{"formula": "WMo6Re2C9", "sg": "P321", "xc": "DFT (r2SCAN)", "ρ [g/cm^3]": 11.17, "E_hull (compound itself excluded from the hull) [meV per atom]": 2, "E_coh per atom [eV atom⁻¹]": 7.11, "electronic DOS g(E_F) [per eV per atom]": 0.15}
{"formula": "LiMo4Co5Ge5 (lithium molybdenum cobalt germanide)", "sg": "I-4, tetragonal", "case": "(120) surface, spin polarisation off", "xc": "r2SCAN+rVV10", "surface energy [J m-2]": 2.67}